## lithium metaniobate (LiNbO₃) (space group C2/c)
DFT-PBE results
mass density: 4.09 g/cc
ΔE vs. competing phases: 29 meV/atom
cohesion energy: 6.14 eV/atom
observed: LiNbO3 (R3c): density = 4.64 g/cm³ (298 K)

## Mg₄O(SO₄)₃ (space group P-43m)
DFT-PBE results
ΔE_f: -1.96 eV/atom